Computed values

Compound & Space group & Theory & Remark & ω$_{max}$(Γ) [cm^-1] \\
\hline
Mg$_2$S$_4$SeZn$_3$ & R3m & DFT-r2SCAN & without LO-TO splitting & 408 \\
GaInAs2 & P3m1 & PET-OMAD-S (machine-learned potential) & without LO-TO splitting & 245 \\